Computed values

Crystal; System; Functional; Remark; ¹⁷O quadrupole coupling constant (C_Q) [MHz]
amorphous InGaZnO4 of low density (5.24 g/cm³); "O atom (bonded to 2 In and 1 Ga; 3.66 Å from the defect) at an O vacancy holding two H (charge +2; as one H on metal and a hydroxyl; the missing O was bonded to 2 Ga and 1 Zn; nearest metals Ga at 1.9 Å, Ga at 1.9 Å, Zn at 2.6 Å, In at 3.6 Å and Ga at 3.8 Å)"; HSE06 on r2SCAN geometries; "such values missed their lab check; a learned potential made the glass"; 5.75